Computed values

crystal & symmetry & case & theory & remark & result \\
\hline
dissociation step c-CH(O)CHCHCHCH(ad) → c-C5H5(ad) + O(ad) on ruthenium (0001) & - & - & harmonic transition-state theory on r²SCAN+rVV10//rev-vdW-DF2 & the same calculation in rev-vdW-DF2 missed its lab check on barriers & log10(k$_f$/s⁻¹) at 200 °C 10.5; log10(k$_f$/s⁻¹) at 300 °C 10.9; log10(k$_f$/s⁻¹) at 400 °C 11.2; log10 of the reverse rate coefficient in s⁻¹ per surface site at 300 °C, for unit coverages of the reacting species -4.1 \\
amorphous InGaZnO$_4$ & - & O atom (bonded to 2 Ga and 1 Zn; 2.51 Å from the defect) at an O vacancy holding two H (charge 0; as two H on metals; the missing O was bonded to 3 In and 1 Ga; nearest metals Ga at 1.7 Å, In at 2.1 Å, In at 2.3 Å, In at 2.6 Å and Zn at 3.4 Å) & r²SCAN & such values missed their lab check; a learned potential made the glass & electric quadrupole coupling constant C_Q of the O-17 nucleus 5.36 MHz; asymmetry parameter of the nuclear quadrupole interaction 0.55 \\
the gas-phase dissociative electron attachment e⁻ + HfS2 → HfS + S⁻ & - & - & ωB97M-V//ωB97X-D3(BJ) & not checked against measurements & thermochemical threshold at 0 K 2.32 eV \\
otherwise adsorbate-free Si(001)-2×1 at −3.0% in-plane strain & - & reaction GeH3* → GeH2* + H* (decomposition of an adsorbed fragment; the group's H moves to a surface Si atom that is two bonds from its site, and its Ge atom bonds to a surface Si atom that is bonded to its site) at the two atoms of one dimer (Si-GeH3 and Si-H), 2.22 nm² cell & rev-vdW-DF2//r²SCAN+rVV10 & r2SCAN+rVV10 missed its lab check on barriers; a bare dimer is flat rather than buckled in some state; a state with two lone dangling bonds may have a lower, spin-polarized form & activation energy 0.82 eV; energy barrier of the reverse step 0.63 eV \\
Zr$_2$InN MAX phase & - & r2SCAN structure & r²SCAN+SOC & - & ballistic conductance per unit area across the (0001) plane 0.400 ×10¹⁵ S/m²; ballistic conductance per unit area across the (10$\bar{1}$0) plane 0.380 ×10¹⁵ S/m²; ballistic conductance per unit area across the (11$\bar{2}$0) plane 0.379 ×10¹⁵ S/m²; ballistic conductance per unit area across the (10$\bar{1}$1) plane 0.389 ×10¹⁵ S/m² \\
clean W(110) & - & reaction Si(nBu)(OH)3 → Si(nBu)(OH)2* + OH* (Si(nBu)(OH)3 = butyltrihydroxysilane), 1.13 nm² cell, gas at 10 Pa & transition-state theory on optB88-vdW//r²SCAN+rVV10 & r2SCAN+rVV10 missed its lab check on sticking probabilities; the adsorbed molecule has a nearly broken bond & Arrhenius activation energy E$_a$ with the adsorbed state as initial state, T = 250 °C 0.15 eV; log10 of the rate constant from the adsorbed state in s⁻¹ at 250 °C 12.0; log10 of the gross forward rate per site in s⁻¹ at 250 °C, not corrected for the reverse reaction 4.3 \\
α-cristobalite SiO2(101) with 4.9 single silanols per nm² & - & N atom (in C8H20MoN3; bonded to C and Mo; accepting an H bond from O; one of 2 alike) of the adsorbed product of the step O-Mo(NtBu)2(NMe2)* + NH3 → O-Mo(NtBu)2(NH2)* + HNMe2 (earlier: Mo(NtBu)2(NMe2)2 binds at O-H and loses NMe2 as HNMe2), coverage 0.61 per nm² & PBEsol ΔSCF on r²SCAN+rVV10 geometries & not checked against measurements; the product may have lower forms & core-level N 1s binding-energy shift (relative to N bonded to C and Mo in gaseous Mo(NtBu)2(NMe2)2) 0.85 eV \\
Pca2_1 HfO$_2$ (001) slab in vacuum (6 cation layers) & - & polar axis c, 1×2 cell, with 2 × (OH⁻ added on the positive face and H⁺ added on the negative face), doped with 1 Ti for Hf per 52 Å² cell, dopants in the outermost cation layer at the polarization's positive face & r²SCAN+rVV10 & not checked against measurements; sensitive to the arrangement of H & vacuum-level step change ΔΔE_vac (doped minus undoped, positive minus negative side of the polarisation) -0.11 eV \\
ligand-exchange intermediate for TiCl$_4$(g) + AlI$_3$(g) → TiCl$_3$I(g) + AlClI$_2$(g) & - & singlet, with both the old and the new bonds & ωB97X-D3(BJ) & - & r_Al–Cl (bond formed during the reaction) 2.21 angstrom; Mayer bond order of the new Al–Cl bond made by the reaction 0.79 \\
rutile titanium dioxide & - & H$_{i}$-H$_{i}$ pair, charge 0, spin 1, about C1 symmetry, nucleus: O with 3 Ti at 1.87 to 2.03 Å, 5.85 Å from the atom with the most spin & HSE06 & the sign means little, as η is near 1 & ¹⁷O quadrupolar coupling constant C$_Q$ 1.41 MHz; nuclear quadrupole coupling asymmetry η 0.91 \\
the reaction Ir(chd)* → Ir* + chd* on Ir(111) & - & chd: 1,3-cyclohexadiene & rev-vdW-DF2 & this method missed its lab check; DFT didn't follow the whole path & activation energy from the adsorbed reactant 1.07 eV \\
decomposition of C$_2$H$_4$* to CH$_2$CH* + H* over Al/Ni-terminated NiAl(110) in the presence of coadsorbed Al(CH$_3$) (6.4 nm⁻²) & - & 0.94 nm² cell & harmonic transition-state theory on r²SCAN+rVV10//rev-vdW-DF2 & the same calculation in rev-vdW-DF2 missed its lab check on clean surfaces' barriers; the layer rearranges into a higher form than its reference, and a lower one may exist; only an estimate, as no saddle converged & log10(k$_f$/s⁻¹) at 200 °C -2.0; log10(k$_f$/s⁻¹) at 300 °C 0.2; log10(k$_f$/s⁻¹) at 400 °C 1.8; log10 of the reverse rate coefficient in s⁻¹ per surface site at 300 °C, for unit coverages of the reacting species 6.1; decadic logarithm of the reactive sticking coefficient at 300 °C in the absence of blocking by the layer -12.5 \\
an antiparallel bilayer of SnS2 on ZrS2 in AbC BaC stacking & - & sites lettered from the bottom, anions in capitals, strained to a common lattice & r²SCAN+rVV10 & not checked against measurements & calculated electronic band gap 1.4 eV \\
molybdenum & Im$\bar{3}$m & vacancy-mediated aluminum diffusion on the molybdenum sublattice, path: the lowest for long-range travel & r²SCAN & a rival form or path lies close; the same calculation in PBEsol missed its lab check & ΔV$_m$ (> 0 if the migration barrier rises under compression) -0.2 Å^3; biaxial strain sensitivity of the activation energy for migration, (110) plane, tension positive, signed minimum over orientations -51 meV/%; rate of change of the diffusion barrier with equibiaxial tensile strain in the (110) plane, highest value over orientations 51 meV/%; minimum strain derivative of the migration barrier over orientations, uniaxial stress along [100] (tensile strain positive) -21 meV/%; (∂E$_m$/∂ε)_max over orientations, uniaxial stress along [100], tension positive 13 meV/% \\
($\bar{3}$11) twin interface in beta-Ga$_2$O$_3$ & - & - & HSE06 & not checked against measurements & work of separation of the interface 2.33 J/m^2 \\
gaseous PtBr(CO) & - & name: bromo(carbonyl)platinum & binary-encounter-Bethe (BEB) theory on Hartree-Fock orbitals with an ωB97M-V threshold & not checked against measurements; Hartree-Fock's electronic state may differ from DFT's & ⟨σ$_{ion}$ v⟩ for Maxwellian electrons at kT_e = 2 eV 4.4e-16 m³/s; ⟨σ$_{ion}$ v⟩ for Maxwellian electrons at kT_e = 3 eV 3.2e-15 m³/s; ⟨σ$_{ion}$ v⟩ for Maxwellian electrons at kT_e = 5 eV 1.9e-14 m³/s; ⟨σ$_{ion}$ v⟩ for Maxwellian electrons at kT_e = 10 eV 9.1e-14 m³/s \\
WSi2 & I4/mmm & free-standing 1.82 nm thick (110) film, 8 atomic layers, 300 K, current along [1-1-1] & r²SCAN & not checked against measurements & G$_{ball}$/W 7.68 G₀/nm; ballistic electrical conductance divided by cross-section area 0.327 ×10¹⁵ S/m²; ballistic conductance per unit area normalised by its bulk value 2.15; conductivity relative to bulk at the same constant relaxation time 0.966 \\
perovskite SrTiO3 & - & (001) film clamped to the lattice of CaRuO3, space group I4cm, pseudocubic axes a ≤ b & r²SCAN+rVV10 & not checked against measurements & cell parameter a 3.816 angstrom; b 3.816 angstrom; lattice parameter c 3.988 angstrom; formula unit volume V$_{fu}$ 58.09 Å^3; mean bridging-anion bond angle between neighbouring octahedra 169.8 ° \\
non-crystalline HfO$_2$ on top of a single MoS$_2$ monolayer & - & Hf atom (bonded to 5 O at 1.96 to 2.11 Å; 3.3 Å from the defect's centre; 2.1 Å into the amorphous HfO2 from the interface) at an O dangling bond (backed by one Hf) (charge +1; 2.4 Å into the amorphous HfO2 from the interface) in a stack & PBEsol ΔSCF on HSE06+D3(BJ) geometries & atoms' shifts narrowly missed their lab check; one small model of the interface; atoms move off their sites; the frozen core made Hf's shifts 21% too large in test molecules & Hf 4f binding energy shift with respect to the same atom without the defect 0.03 eV; ΔE$_B$^initial(Hf 4f) vs. the same atom without the defect 0.04 eV; Hf 4f chemical shift due to final-state effects, relative to the same atom in the defect-free system -0.01 eV \\
disilicon dinitride oxide & Cmc2$_1$ & V$_{O}$-V$_{O}$ pair, charge +1, spin 1/2, about Cs symmetry, nucleus: N with 3 Si at 1.69 to 1.75 Å, 1.69 Å from the atom with the most spin, mean of 2 alike & HSE06 & this charge is never the stable one & nitrogen-14 hyperfine interaction tensor eigenvalue closest to zero 9.06 MHz; principal component of A(¹⁴N) with the second-largest magnitude 9.27 MHz; ¹⁴N hyperfine A-tensor eigenvalue with the largest absolute value 17.5 MHz; core-polarization correction to the ¹⁴N Fermi-contact hyperfine coupling -2.54 MHz \\
the third intermediate in the aqueous cleavage of the Si-Ge bond of SiH2(GeH3)-GeH3 (a cluster model of SiGe) by F⁻ & - & 3 further explicit waters, etchant at 1 mol/L, associative path; at this point: with the bond broken and a new group on the center & B3LYP-D4/C-PCM & - & d(Si–Ge) for the bond to the leaving group 4.613 angstrom \\
H-covered AlN(0001) & - & reaction GaCH3(g) + H* → GaH(CH3)* (insertion in a surface bond) at a surface Al atom, H on three top atoms in four, 1.00 nm² cell & transition-state theory on r²SCAN+rVV10 & not checked against measurements; the saddle may be that of another motion & log k (base 10, s⁻¹) referenced to the adsorbed state, T = 1100 °C 7.6; log k (base 10, s⁻¹) referenced to the adsorbed state, T = 1350 °C 8.4; log k (base 10, s⁻¹) referenced to the adsorbed state, T = 1600 °C 9.0 \\
gas-phase reaction SnH3(OH) → SnH2 + H2O & - & - & PBE0-D3(BJ) & - & imaginary frequency of the transition state (absolute value) 1386 cm-1; Sn···H separation in the TS structure for the bond undergoing scission 1.765 angstrom; Sn···O separation in the TS structure for the bond undergoing scission 2.169 angstrom; O···H separation in the TS structure for the nascent bond 1.483 angstrom \\
clean Cu(111) & - & reaction EtSH → SH* + C2H5* (EtSH = ethanethiol), 0.88 nm² cell & optB88-vdW//r²SCAN+rVV10 & r2SCAN+rVV10 missed its lab check on barriers & E$_{TS}$ − E$_{IS}$, with the adsorbed state as initial state (IS) 1.10 eV; E$_{TS}$ relative to the separated reactants 0.32 eV \\
[Ni(HO$_2$)(H$_2$O)$_5$]+ in water & - & octahedral, triplet, ligand bound by 1 O, protonated at O; ligand, in any protonation state: peroxide & ωB97M-V/SMD//B3LYP-D4 with no outer waters & - & Wiberg bond order between nickel and the coordinating oxygen of the ligand 0.28; minimum nickel–water Wiberg bond index 0.14; maximum Ni–OH₂ Wiberg bond index 0.16 \\
dissociative attachment of a free electron to ScBr$_2$(NH$_2$) (gas phase, products ScBr(NH$_2$)⁻ and Br) & - & - & B2GP-PLYP-D3(BJ)//ωB97X-D3(BJ) & not checked against measurements & thermochemical threshold at 0 K 3.69 eV \\
amorphous HfO2 with 6.7 OH per nm² & - & reaction Hf(NMe2)4 → HfC8H24N4(H)* (in which the surface's O-H bond parts, with what it took from the surface in brackets; Hf(NMe2)4 = tetrakis(dimethylamido)hafnium) at a full inhibitor layer of 3-hexyne (bound by hexyne + H* → C6H11*; 2.5 per nm²), 1.19 nm² cell & rev-vdW-DF2//r²SCAN+rVV10 & not checked against measurements; a product has no bond to the surface, and might desorb; one patch of a glass that a learned potential made & ΔE, separated reactants → adsorbed products -0.25 eV \\
S-substitutional Au in freestanding ML 2H-MoS$_2$ & - & - & rev-vdW-DF2 & - & favored charge state with the Fermi energy at the gap centre 0.00 e \\
gas-phase dissociative electron attachment e⁻ + SiCpF → SiF + Cp⁻ & - & - & PBE0-D3(BJ)//ωB97X-D3(BJ) & not checked against measurements & thermochemical threshold at 0 K 1.57 eV \\
Sr/F co-substituted anatase TiO$_2$ with 1 Sr on the Ti sublattice and 2 F on the O sublattice per 8 f.u. & - & lowest arrangement found, stress-free, space group P-42m, the ideal anatase cell's axes a ≤ b & PBEsol on r²SCAN+rVV10 geometries & this method missed its lab check & high-frequency dielectric constant along a 5.54; bb component of the electronic dielectric tensor 5.54; high-frequency dielectric constant along c 5.27 \\
(11$\bar{2}$7) twin grain boundary in WC-structure TaN & - & - & r²SCAN & - & d$_{min}$(N-N) 2.53 angstrom; shortest nitrogen-tantalum distance 2.03 angstrom; d$_{min}$(Ta-Ta) 2.71 angstrom \\
Si on Hf's site in a stack of amorphous HfO$_2$ between Pt(111) electrodes & - & 3.2 Å from the electrode's outer plane at interface 1, in the amorphous HfO2, at a site bonded to 6 O, 9.9×10¹³ per cm² & PBEsol & one site in one model; not checked against measurements & formation energy E$_f$ with E$_F$ set by the electrode (Si and hcp Hf references) 2.40 eV \\